DFT results

* TcClF3 (P21/c): r2SCAN+rVV10 enthalpy of formation -2.03 eV/atom
* ThMn3Al2 (P6/mmm): r2SCAN net magnetic moment μ 0.00 Bohr magnetons per atom
* CsZr3F13(0001) (P-3m1): r2SCAN surface energy 0.16 J/m²
* Cs4MnCl6(11-20) (R-3c): r2SCAN+U+rVV10 VBM depth below vacuum 5.11 eV